DFT results

Task: estimate the LDA result for Al$_{2}$TaNbS$_{8}$ (space group No. 71).
Answer: calculated electronic band gap 0.00 eV